* Lu3TaO7 (C2221), Th on Lu's site: the study of a defect in HSE06 (with r2SCAN's lattice and size correction) defect's donor level by HSE06, below the conduction-band bottom 1.15 eV, defect's acceptor level by HSE06, above the valence-band top 3.97 eV, defect's deepest level by HSE06, from the nearer band edge 1.15 eV
* Ga₂Ag₂SeS₃ (No. 5), vanadium substitutional on gallium: the study of a defect in HSE06 (with r2SCAN's lattice and size correction) defect's donor level by HSE06, below the conduction-band bottom 1.86 eV, defect's acceptor level by HSE06, above the valence-band top 2.00 eV, defect's deepest level by HSE06, from the nearer band edge 0.20 eV
* stannite-type SnHgCu₂S₄, Hᵢ center: a hydrogen-like model (on r2SCAN's band mass) (remark: a hydrogen-like estimate) defect's donor level by HSE06, below the conduction-band bottom 0.00 eV, defect's deepest level by HSE06, from the nearer band edge 0.00 eV
* W₄Sr₇O₁₉ (No. 12), Sb_{W} center: the study of a defect in HSE06 (with r2SCAN's lattice and size correction) defect's donor level by HSE06, below the conduction-band bottom 3.47 eV, defect's acceptor level by HSE06, above the valence-band top 0.94 eV, defect's deepest level by HSE06, from the nearer band edge 0.94 eV
* calcium-ferrite-type CaGa₂O₄ (No. 62), Ca_{Ga} center: the study of a defect in HSE06 (with r2SCAN's lattice and size correction) defect's donor level by HSE06, below the conduction-band bottom 4.21 eV, defect's acceptor level by HSE06, above the valence-band top 0.88 eV, defect's deepest level by HSE06, from the nearer band edge 0.88 eV
* TiTm₂O₅ (No. 62), Zrᵢ center: the study of a defect in HSE06 (with r2SCAN's lattice and size correction) (remark: 4f levels left out) defect's donor level by HSE06, below the conduction-band bottom 0.77 eV, defect's deepest level by HSE06, from the nearer band edge 1.96 eV
* Cd3Zn2TeSe4 (Imm2), Cr on Cd's site: the study of a defect in HSE06 (with r2SCAN+rVV10's lattice and size correction) defect's donor level by HSE06, below the conduction-band bottom 0.99 eV, defect's deepest level by HSE06, from the nearer band edge 0.31 eV
* CdBeSi₂P₄ (No. 82), Si_{Be} center: the study of a defect in HSE06 (with r2SCAN's lattice and size correction) defect's donor level by HSE06, below the conduction-band bottom 0.40 eV, defect's deepest level by HSE06, from the nearer band edge 0.79 eV
* ZnMg₃O₄ (No. 221), Si_{Mg} center: a hydrogen-like model (on r2SCAN's band mass) (remark: a hydrogen-like estimate) defect's donor level by HSE06, below the conduction-band bottom 0.03 eV, defect's deepest level by HSE06, from the nearer band edge 0.11 eV
* NdSb₃Se₆ (No. 11), Sbᵢ center: the study of a defect in HSE06 (with r2SCAN+rVV10's lattice and size correction) (remark: 4f levels left out) defect's donor level by HSE06, below the conduction-band bottom 0.48 eV, defect's acceptor level by HSE06, above the valence-band top 0.66 eV, defect's deepest level by HSE06, from the nearer band edge 0.48 eV
* SnZn₂SiAs₄ (No. 82), W_{Sn} center: the study of a defect in HSE06 (with r2SCAN's lattice and size correction) defect's donor level by HSE06, below the conduction-band bottom 1.08 eV, defect's acceptor level by HSE06, above the valence-band top 1.24 eV, defect's deepest level by HSE06, from the nearer band edge 0.34 eV
* Ca₂NaCl₅ (No. 63), Al_{Ca} center: the study of a defect in HSE06 (with r2SCAN+rVV10's lattice and size correction) defect's donor level by HSE06, below the conduction-band bottom 2.10 eV, defect's acceptor level by HSE06, above the valence-band top 4.57 eV, defect's deepest level by HSE06, from the nearer band edge 2.10 eV
* α-molybdenum(VI) oxide (No. 62), Fᵢ center: the study of a defect in HSE06 (with r2SCAN+rVV10's lattice and size correction) defect's donor level by HSE06, below the conduction-band bottom 2.22 eV, defect's acceptor level by HSE06, above the valence-band top 1.33 eV, defect's deepest level by HSE06, from the nearer band edge 1.33 eV
* PZT 50/50 (Pb₂ZrTiO₆) (No. 107), V_{Ti} center: the study of a defect in HSE06 (with r2SCAN's lattice and size correction) defect's donor level by HSE06, below the conduction-band bottom 2.88 eV, defect's acceptor level by HSE06, above the valence-band top 0.67 eV, defect's deepest level by HSE06, from the nearer band edge 0.67 eV
* ordered Ga0.75Al0.25N (Pm, no. 6), substitutional technetium impurity at the gallium site: the study of a defect in HSE06 (with r2SCAN's lattice and size correction) defect's donor level by HSE06, below the conduction-band bottom 1.19 eV, defect's deepest level by HSE06, from the nearer band edge 1.66 eV
* tin disulfide (SnS₂) (No. 227), Sb_{Sn} center: the study of a defect in HSE06 (with r2SCAN's lattice and size correction) defect's donor level by HSE06, below the conduction-band bottom 0.61 eV, defect's acceptor level by HSE06, above the valence-band top 1.75 eV, defect's deepest level by HSE06, from the nearer band edge 0.61 eV